DFT results

1. HoTiSi (P4/nmm): r²SCAN+DMFT at 600 K with a fixed double counting (remark: 4f levels left out) magnetic-ion share of the DMFT DOS at the gap edge where that share is smaller (0 if gapless or if a wide band sets the gap) 0.00 %